Compound & Space group & Case & Method & Remark & Result \\
\hline
one Ag atom on free-standing graphene with a trivacancy & - & where it lands & r2SCAN+rVV10 & this method missed its lab check & out-of-plane distance from the centre plane of the sheet 1.46 Å \\
O-precovered Ru(0001) (0.25 ML, hcp sites, 2×2) & - & Cl atom (bonded to Ta; one of 2 alike) of intact adsorbed TaCl5, adsorbate coverage of 0.99 per nm² & r2SCAN+rVV10 & - & Cl-Ta bond distance 2.33 Å; Δz above the uppermost heavy atom of the adsorbate-free surface 3.7 Å \\
Al8Mo3 & C2/m & jump of one host Al atom into a neighboring Al vacancy, 2.65 Å jump with fractional vector -0.04, -0.5, 0.18, from the 4i Al site whose nearest neighbor is Al at 2.65 Å to an equivalent one, cell with β = 101° & LAK + a wind-force scattering model & the same calculation in r2SCAN missed its lab check; the scattering model may not suit this case; may be far off, as the crystal has few carriers; the calculated sign isn't robust; its sign is often wrong in transition metals & wind effective charge–resistivity product K for current along the hop direction (negative if the atom is pushed with the electrons) -722 micro-ohm cm \\
aminated m-HfO$_{2}$(001) (initially 3.8 μ-NH$_{2}$ nm⁻² and 3.8 μ-OH nm⁻²) at an adsorbed HCl coverage of 5.7 nm⁻² & - & 1.05 nm² supercell & r2SCAN+rVV10 & a rebuilt layer, which a real surface needn't reach; from a provisional projection; the starting surface has a lower form & avg. ICOHP (O–Hf back bonds, intact), before modification, surface O binding 1 added H -6.40 eV; back-bond strength as mean ICOHP after modification, intact O–Hf bonds of surface O bonded to 1 added H -4.98 eV \\
HF adsorbed on bare CoSi2(111), ending in a Si-Co-Si trilayer & - & coverage 0.91 per nm², intact & r2SCAN+rVV10 & not checked against measurements & E$_{slab}$+ads − E$_{slab}$ − E$_{ads}$,free -0.23 eV \\
Ni(CH$_{2}$CHCH$_{2}$)$_{2}$(ads) → Ni(CH$_{2}$CHCH$_{2}$)(ads) + CH$_{2}$CHCH$_{2}$(ads) on mixed-terminated (Al/Ni) NiAl(110) & - & - & rev-vdW-DF2 & - & length of the breaking Ni-C bond in the transition state 2.50 Å; ν‡ (magnitude of the imaginary frequency, fixed slab) 38 cm^-1; Bader charge on the adsorbate in the transition state (net) -1.02 e; ZPE(TS) − ZPE(reactant state) 0.01 eV \\
C_i near the SiO$_{2}$/4H-SiC interface, polar (0001) and (000-1) faces & - & 0.7 Å into the 4H-SiC from interface 2, the C face, (000-1), of 4H-SiC against SiO2, bonded to 1 C + 3 Si at charge +2, bonded to 1 C + 1 H + 2 Si at charge -2 & HSE & one site in one model; the defect moves or rebonds away from this site; its depth differs with its charge; this method missed its lab check; includes rebonding & ε$_{vert}$(-1 → 0) − E$_{VBM}$ of 4H-SiC 1.55 eV; Franck-Condon shift in the final state of the -1 → 0 charge transition 1.02 eV; 1D configuration coordinate offset ΔQ, charge states 0/-1 4.1 amu^½ Å \\
Cu(111) with one atom added on the surface & - & reaction Cu* + Hhfac(g) + PMe3(g) → Cu(hfac)(PMe3)(g) + 0.5 H2(g) at the added Cu atom (originally bonded to 3 Cu), 1.37 nm² supercell & rev-vdW-DF2//r2SCAN+rVV10 & not checked against measurements & overall reaction energy, normalised to the number of atoms removed -0.89 eV \\
bare W(110) surface & - & tetrakis(ethylmethylamido)hafnium adsorbed on a full inhibitor layer of butanal (bound by butanal → C4H7O* + ½ H2; 4.0 per nm²), less one molecule per cell,, surface cell area 1.48 nm² & transition-state theory on rev-vdW-DF2//r2SCAN+rVV10 & not checked against measurements; with estimated vibrations & E$_{a}$(molecular desorption, 250 °C) in the Arrhenius rate law 0.81 eV; log10 of the molecular desorption rate constant in s⁻¹ at 150 °C 10.8; log10 of the molecular desorption rate constant in s⁻¹ at 250 °C 12.6 \\
gas-phase dissociation Mo(iPrCp)2H⁻ → Mo(iPrCp)2 + H⁻ & - & - & ωB97M-V//ωB97X-D3(BJ) & not checked against measurements & dissociation energy at 0 K 2.55 eV \\
InGaZnO$_{4}$ in a low-density amorphous state at 5.24 g/cm³ & - & O atom (bonded to 1 In, 1 Ga and 1 Zn; 3.91 Å from the defect) at interstitial H (charge +1; as a hydroxyl; nearest metals In at 2.6 Å, Zn at 2.7 Å, Zn at 2.7 Å, Zn at 2.7 Å and Ga at 3.3 Å) & HSE06 on r2SCAN geometries & such values missed their lab check; a learned potential made the glass & C_Q(¹⁷O) 3.90 MHz \\
bare Ir(111) surface & - & reaction NH3 → NH2* + H* (dissociative adsorption), 1.02 nm² supercell & transition-state theory on r2SCAN+rVV10 & this method missed its lab check on barriers & log₁₀ of the rate of crossing the barrier from the gas, per free site, in s⁻¹, at p = 1 Torr and T = 400 °C 3.0; log10 of the surface reaction rate constant in s⁻¹, starting from the adsorbed state, at 100 °C -3.9; log10 of the surface reaction rate constant in s⁻¹, starting from the adsorbed state, at 200 °C -0.4; log10 of the surface reaction rate constant in s⁻¹, starting from the adsorbed state, at 300 °C 1.9; log10 of the surface reaction rate constant in s⁻¹, starting from the adsorbed state, at 400 °C 3.5 \\
GaN(0001), with OH on three in four of the top Ga atoms and H2O on the rest & - & reaction O-H* + Hf(NMe2)4 → O-Hf(NMe2)3* + HNMe2 (first ligand exchange), 1.05 nm² supercell & HSE06-D3(BJ)//r2SCAN+rVV10 & not checked against measurements; other bonds change too; the polar slab has an unscreened field & reaction energy from separated reactants to separated products -3.00 eV; ΔE$_{rxn}$ from the separated reactants to the adsorbed products, prior to desorption -2.27 eV \\
YAG (Y3Al5O12) & Ia-3d & C on O's site & DD-RSH-CAM & this charge state isn't settled & nearest-neighbour C–Al distance, charge state -1 1.89 Å; off-centre displacement of the C atom at charge -1 0.10 Å; nearest-neighbour C–Al distance, charge state -2 1.84 Å; off-centre displacement of the C atom at charge -2 0.10 Å \\
gas-phase dissociation AlMe2(NHtBu) → AlMe(NHtBu) + CH3 & - & - & ωB97M-V//ωB97X-D3(BJ) & not checked against measurements & bond dissociation energy at 0 K 3.68 eV \\
gaseous Mn(CO)2⁻ & - & triplet, anion of: dicarbonylmanganese & r2SCAN-D4//ωB97X-D3(BJ) & the quintet is spin-contaminated, so the true gap may differ much; a ground state's spin is unsure & electronic energy of the quintet relative to the triplet 0.07 eV \\
free pair of neutral cobalt and lutetium atoms & - & lowest electronic state identified & scalar-relativistic r2SCAN & - & energy of the next electron configuration found above the lowest at 0.8 Å separation 0.01 eV; energy of the next electron configuration found above the lowest at 0.9 Å separation 0.30 eV; energy of the next electron configuration found above the lowest at 1 Å separation 0.48 eV; energy of the next electron configuration found above the lowest at 1.1 Å separation 0.64 eV; energy of the next electron configuration found above the lowest at 1.2 Å separation 0.72 eV; energy of the next electron configuration found above the lowest at 1.3 Å separation 0.75 eV \\
Y-substituted wurtzite Al$_{0.67}$Sc$_{0.33}$N (16.7% cation-site substitution) & - & (0001) film, ε$_{xx}$ = ε$_{yy}$ = 0%, single SQS cell (Al$_{24}$Sc$_{16}$Y$_{8}$N$_{48}$), single ferroelectric domain & r2SCAN+rVV10 & this method missed its lab check & piezoelectric charge constant d$_{33}$,f of a clamped film, perpendicular to the film plane 17.49 pm/V \\
substitutional C at a lattice site 3.4 Å below the ferromagnetic Ni(100) surface & - & structural relaxation displaces carbon from the site & rev-vdW-DF2 & - & z(C) − z(top atoms of clean surface) -3.43 Å; off-center displacement of C 1.63 Å; d$_{min}$(C–Ni) 1.82 Å; C Bader charge -0.60 e; change in the slab's magnetic moment -2.9 μB; Δr$_{max}$ (host atoms) 0.09 Å \\
Mg-doped polar orthorhombic ZrO$_{2}$ (Pca2₁) with Mg on 3.12% of cation sites and charge-compensating vacancies on 1.56% of O sites & - & cell and ions relaxed to zero stress, single Zr$_{31}$MgO$_{63}$ SQS cell & LDA & not checked against measurements & tr(ε$_{∞}$)/3 5.41 \\
rutile tin(IV) oxide & - & substitutional potassium impurity at the tin site (K$_\text{Sn}$) & DD-RSH-CAM & - & highest stable defect charge state 1 e; lowest stable net charge -3 e \\
niobium monophosphide & I4$_{1}$md, no. 109 & free-standing 0.49 nm diameter [100] nanowire, 4 atoms per unit cell, composition Nb$_{2}$P$_{2}$ & r²SCAN & - & broadened density of states at the Fermi level (E$_{F}$ in the band gap) 0.0110 states/(eV atom) \\
amorphous SiBCN with 8% H (modelled as Si28B24N54C8H10) & - & one Kr atom, at one cell's lowest site, centred 3.08 Å from the nearest atom of the undisturbed glass, closest contact Kr to H 3.08 Å & r2SCAN+rVV10 & not checked against measurements; the glass is a bond-switching model & incorporation energy relative to the isolated gas species (negative if bound) -0.43 eV; zero-point correction to the dissolution energy 0.01 eV \\
w-AlN:(Be,O) with Be substituting 2.08% of cations and O substituting 2.08% of anions & - & cell and ions relaxed to zero stress, single Al$_{47}$BeN$_{47}$O SQS cell & HSE & - & longitudinal acoustic velocity along c (open circuit) 11.17 km/s \\